Calculated properties

La₄YLuO₉ (lanthanum yttrium lutetium oxide) in No. 8, biaxial ε_∥ = +0.5%, (100) plane by MACE-MPA-0 (machine-learned potential) → energy relative to the unstrained cell 0.106 meV/atom, mean in-plane stress, positive in tension 0.218 GPa